(101) face of α-cristobalite (SiO2) bearing 4.9 single silanols (≡Si–OH) per square nanometre, reaction O-Si(SiCl3)Cl2* + H2O + NH3 → O-Si(SiCl3)Cl(OH)* + NH3·HCl (co-reactant's ligand exchange; following O-H* + Si2Cl6 → O-Si(SiCl3)Cl2* + HCl; the grafted Si is bonded to one O of the surface; SiCl3 = trichlorosilyl), 1.63 nm² cell by r2SCAN+rVV10 → highest occupied level of the slab (before the step, relative to vacuum) -7.78 eV, lowest unoccupied level of the slab (before the step, relative to vacuum) -1.76 eV, change in the cell's outward dipole (at the transition state, from the surface before the step) 0.09 e Å, Hirshfeld charge of the reacting Si atom (at the transition state) 0.34 e
amorphous In-Ga oxide (In:Ga = 3:1), O atom (bonded to 4 In; 2.82 Å from the defect) at an O vacancy holding two H (charge +2; as one H on metal and a hydroxyl; the missing O was bonded to 4 In; nearest metals In at 2.2 Å, In at 2.2 Å, In at 2.2 Å, In at 2.7 Å and In at 3.8 Å) by r2SCAN (remark: such values missed their lab check; a learned potential made the glass) → quadrupole coupling C_Q of ¹⁷O -3.22 MHz, field-gradient asymmetry η 0.51
hexagonal La2O3 (space group P-3m1), N on O's site next to Si on La's site, charge +3, spin 1/2, on the O site with 4 La at a mean 2.39 Å, about C1 symmetry, nucleus: Si with 3 O at 1.63 to 1.64 Å and 1 N at 1.82 Å, part of the defect, 1.82 Å from the atom with the most spin by HSE06 (remark: the isotropic part lacks core polarization) → isotropic ²⁹Si hyperfine coupling a 25.3 MHz, axial ²⁹Si hyperfine coupling b (A∥ = a + 2b) -1.04 MHz
amorphous In-Ga-Zn oxide (In:Ga:Zn = 1:4:1), O atom (bonded to 1 In, 1 Ga and 2 Zn; 3.92 Å from the defect) at interstitial H (charge +1; as a hydroxyl; nearest metals Ga at 2.3 Å, In at 2.5 Å, In at 2.5 Å, Ga at 2.6 Å and Ga at 2.8 Å) by HSE06 on r2SCAN geometries (remark: such values missed their lab check; a learned potential made the glass) → quadrupole coupling C_Q of ¹⁷O 4.25 MHz
H diffusion along the coincidence interface of Mo(110) with TiN(001), matched at 12:10 surface cells, rotated by 26.2°, TiN strained by -1.9% and -4.1% by r2SCAN (remark: this method missed its lab check; an idealized interface) → migration barrier of the interstitial H (along [-111]) 0.57 eV, migration barrier of the interstitial H (along [1-12]) 0.57 eV
otherwise H-covered diamond(001)-2×1, reaction H(g) + Cl* → HCl(g) (abstraction by a radical) at a surface C atom, a neighbouring C bears H, 1.01 nm² cell by ωB97M-V//r2SCAN+rVV10 (remark: r2SCAN+rVV10 missed its lab check on barriers) → activation barrier (from the adsorbed state) 0.30 eV, transition-state energy (relative to the separated reactants) 0.34 eV, reverse barrier (from the adsorbed products) 1.01 eV, overall barrier (largest rise from any state to a later one, desorption included) 0.34 eV
TiO2-terminated tetragonal SrTiO3 (001), bare before modification, with 7.4 O/nm² substituted by 2 Cl each, 1.21 nm² cell by r2SCAN+rVV10 (remark: a rebuilt layer, which a real surface needn't reach) → highest occupied level of the slab's upper half (relative to vacuum) -7.34 eV, lowest unoccupied level of the slab's upper half (relative to vacuum) -4.96 eV
hydroxylated monoclinic HfO2(-111), with 2.3 terminal OH and 2.3 bridging OH per nm², reaction O-H* + SiH3(NiPr2) → O-SiH3* + HNiPr2 (first ligand exchange), 1.31 nm² cell by rev-vdW-DF2//r2SCAN+rVV10 (remark: not checked against measurements) → adsorption energy before reaction (negative if bound) -0.81 eV, reaction energy (from the separated reactants to the separated products) -0.87 eV, reaction energy (from the separated reactants to the separated products, at the best site found) -0.77 eV
Pd2Si (space group No. 189), point defect Sb_Si, the lowest of the inequivalent sites, rich limits set by the pure elements or spontaneous vacancies, ignoring other compounds by r2SCAN (remark: not checked against measurements) → solution energy (Pd-rich, Sb from bulk Sb) -1.32 eV, solution energy (Si-rich, Sb from bulk Sb) 0.75 eV
first transition state in the aqueous cleavage of the Mo-N bond of MoO2(OH)-NHMoO2OH (a cluster model of the oxidised surface of a nitride of Mo) by HF2⁻, 3 further explicit waters, etchant at 1 mol/L, a path on which the metal first binds the new group; at this point: Mo-F forms by B3LYP-D4/C-PCM → Mo-N distance (bond to the leaving group) 2.090 Å, magnitude of the imaginary frequency 53 cm-1, Mo-F distance (forming bond) 2.978 Å, angle between the forming bond and the bond to the leaving group 66 degrees
RuSi (space group No. 221), in uniaxial strain normal to (111), lateral lattice held by PBEsol (remark: not checked against measurements; in r2SCAN an instability sets in before the peak) → ideal strength in uniaxial strain (first peak of the true stress) 35.9 GPa, engineering tensile strain at the peak stress 48 %
subsurface interstitial O under the ferromagnetic Ni(100) surface, 1.8 O atoms/nm², most stable site 2.15 to 4.3 Å deep by r2SCAN+rVV10 on rescaled rev-vdW-DF2 geometries (remark: the same calculation in rev-vdW-DF2 missed its lab check on pure metals) → absorption energy (O taken from gaseous H2O minus H2, negative if exothermic) 2.67 eV, energy relative to O on the surface 3.30 eV